MgO: MgO with 1 B, 1 O and 2 H added, and 2 Mg removed, in charge state −1, structure a627d6 by PBEsol → energy change from the start -1.09 eV
Si: the Si(001) surface with 3 Si added, structure 74106b by PBEsol → energy change from the start -0.90 eV
MoS2: monolayer MoS2 with 3 O and 1 Si added, structure c17a28 by r²SCAN → energy change from the start -0.51 eV
SiC: 4H-SiC with 2 N and 1 O added, and 1 C and 1 Si removed, in charge state −1, structure fff7bb by r²SCAN → energy change from the start -4.16 eV
HfO2: polar orthorhombic HfO2 with 2 Si and 2 H added, and 2 Hf removed, structure 80146b by PBEsol → energy change from the start -2.39 eV
C: diamond with 1 C and 3 H added, in charge state +1, structure 697ca6 by r²SCAN → energy change from the start -2.89 eV
AlN: AlN with 3 H added, in charge state +1, structure 7f8ff5 by PBEsol → energy change from the start 0.37 eV
ZrO2: monoclinic ZrO2 with 1 C and 2 Si added, and 2 Zr removed, structure 7b9678 by PBEsol → energy change from the start 0.40 eV
SiO2: α-quartz with 1 Al, 1 C and 3 H added, and 2 Si removed, in charge state −1, structure e6fc23 by r²SCAN → energy change from the start -0.08 eV
GaN: GaN with 2 Ga and 1 Mg added, in charge state +2, structure c59f2f by PBEsol → energy change from the start 1.15 eV
TiN: the TiN(001) surface with 1 N, 1 O and 2 H added, structure fd4a4c by PBEsol → energy change from the start -0.24 eV
Cu: the Cu(100) surface with 1 Cu and 2 Si added, structure e93d46 by PBEsol → energy change from the start -0.12 eV